Computed values

We ran DFT (r2SCAN) on MgOsSi in I4mm and found that its magnetization M is 0.0 μB per atom.

We ran DFT (r2SCAN) on HfFeGe in Pnma and found that its magnetization M is 0.7 μB per atom.

When GdAlF6 in Fm-3m is calculated with DFT-PBE, the magnetization M is 0.9 μB per atom.

When AsOCl3 in P21/m is calculated with rev-vdW-DF2, the magnetization M is 0.0 μB per atom.